With HSE, we obtain for AlCuW (Imma) (fixed TaCuAl cell) a D(E) averaged from about 0.2 eV below to about 0.2 eV above EF of 0.240 states/eV per atom.
With r2SCAN+D3(BJ), we obtain for Na₄LuLa₃O₄ (I4mm) a formation enthalpy of -2.0 eV/atom.
Calculations on CuAu₂SiTe₄ (I4̄) with PET-OMat-S (machine-learned potential) (remark: without LO-TO splitting) yield a highest Γ-point phonon frequency of 304 1/cm.
With Stillinger-Weber (force field), we obtain for Hg2Zn2Se3Te (Cm) (+2.4% biaxial strain in the (001) plane) (remark: without LO-TO splitting) a highest Γ-point phonon frequency of 298 1/cm.
Calculations on Al₅Ga₂As₇ (R3m) with r²SCAN (remark: without LO-TO splitting) yield a highest Γ-point phonon frequency of 392 1/cm.
Calculations on Si₂CGe (Pmn2₁) (+2.4% uniaxial strain parallel to [010]) with PET-OMat-S (machine-learned potential) yield an average volume per atom of 15 Å^3/atom.
Calculations on ZnSiSe3 (R-3) with HSE yield an average volume per atom of 23 Å^3/atom.
With AM05, we obtain for Pt₅Ge (C2/m) a D(E) averaged from about 0.2 eV below to about 0.2 eV above EF of 0.881 states/eV per atom.
With r2SCANh, we obtain for In5GaSb6 (P31m) a computed bandgap energy of 0.4 eV.
With LDA+SOC, we obtain for PtSr₂H₄ (I4/mmm) (biaxial ε∥ = +2%, (001) plane) (remark: without LO-TO splitting) a highest Γ-point phonon frequency of 2010 1/cm.
With r²SCAN, we obtain for Ca₄RbCs₃As₂Sb₂ (I4mm) (remark: doubtful) a hole eff. mass (directional harmonic avg.) of 1.508 m0.
Calculations on Co₂NbB₂ (I4/mmm) with PET-OMat-S (machine-learned potential) yield a softest optical mode frequency at q = 0 (negative if unstable) of 175.3 1/cm.